Computed values

rhombohedral CoAg (R-3m), (0001) in-plane biaxial strain of +1.6%; optB86b-vdW+SOC; magnetization M 0.84 μB/atom
monoclinic nitrogen (C2/m), external pressure of 0.5 GPa; GLLB-SC (remark: doubtful: the differences between the cells may be largely numerical noise or rounding); orientationally averaged effective hole mass (harmonic average) 6.319 m_e
orthorhombic NiCo₂Sn₂ (Pmma); DFT (PBEsol); crystal density 9.447 g/cm3; average nearest-neighbor distance ⟨d_NN⟩ 2.503 Å; lattice constant a 5.131 Å; unit cell dimension b 4.024 Å; c-axis lattice parameter 7.050 Å; mean distance between the Sn site and its first-shell neighbors 2.591 Å
β-gallium(II) sulfide, ε = +1.5% along [11-20], all other strain components zero; MS1; CBM effective mass 0.49 m_e
InSiTe3, sheet, -1.5% biaxial strain in its plane; DFT-LDA (remark: doubtful); orientationally averaged effective hole mass (harmonic average) 0.246 m_e
rhombohedral MnAl₂HfO₆ (R3); MACE-MPA-0 (machine-learned potential) (remark: not the ground state); elastic stiffness c44 73.97 GPa; isotropic Poisson ratio (VRH) 0.290; polycrystalline longitudinal sound velocity 6.807 km/s; S-wave velocity of the polycrystalline material 3.702 km/s; Θ_D (elastic) 562.8 K
orthorhombic WTi₂Al₃ (Amm2), uniaxially strained by +1.2% along [001]; DFT (PBEsol); calculated VBM–CBM gap 0.00 eV
trigonal InScPt₂Ga₂ (P-3m1); r²SCAN-L; E_form -0.72 eV atom⁻¹
tetragonal Au₈In (I4/mmm); DFT (PBEsol); mean atomic volume 17.6 Å³/atom
cubic CaLi (Pm-3m); r2SCAN meta-GGA; density of electronic states g(E) within roughly 0.2 eV on either side of the Fermi level 0.871 states/eV per atom; mean Fermi velocity ⟨v_F⟩ 5.886 10⁵ m/s; isotropic shear modulus μ (Hill approximation) 9.16 GPa; VRH Young's modulus 23.18 GPa; elastic stiffness c11 25.49 GPa; elastic stiffness c12 11.97 GPa
tetragonal ZrNi₄S₄ (I-42m); AM05; mean atomic volume 16.2 Å³/atom
orthorhombic Zr₃PbC (Cmcm), (010) in-plane biaxial strain of +1.6%; r2SCAN meta-GGA; mean atomic volume 19.7 Å³/atom
Y3GeC (Pm-3m), on the lattice of Y3SnC; r2SCAN meta-GGA; density of electronic states g(E) within roughly 0.2 eV on either side of the Fermi level 0.453 states/eV per atom
Ag3NbSe2Te2 (Fmm2), on the lattice of K3NbSe2Te2; HSE06 hybrid DFT; calculated lowest direct band-gap energy E_dir 1.993 eV; orientationally averaged effective hole mass (harmonic average) 0.703 m_e
trigonal cadmium nitride (P-3m1); r²SCAN+D3(BJ)-ATM; E_form 0.52 eV atom⁻¹ [lab value: Cd3N2 (Ia-3): formation enthalpy 0.345 eV/atom (298 K)]
PInO3 (Pnma); SevenNet-l3i5 (machine-learned potential); mean atomic volume 12.2 Å³/atom